Calculated properties

PtAuAg2 in R-3m, 2 + 2 superlattice by r²SCAN -> mean atomic volume 17 Å^3/atom
monoclinic intermetallic Mo2Fe3Co2Ni3 in Pm, 1:1 superlattice by GGA-PBEsol -> magnetic moment per atom 0.8 Bohr magnetons per atom
BaTiO3 in Amm2 by LDA -> average electron effective mass 0.66 mₑ [expt.: BaTiO3 (P4mm): electron mass = 6.5 m_e]
orthorhombic TiNiPt2AlGa in Pmm2, 1:1 superlattice by PET-OMat-S (machine-learned potential) -> shear modulus (VRH average) 51.18 GPa, Hill-averaged Young's modulus 139.1 GPa, VRH Poisson's ratio 0.359, longitudinal acoustic velocity (polycrystalline average) 4.527 km/s, speed of sound (shear waves, polycrystal) 2.124 km/s, Debye temperature from elastic constants 292.1 K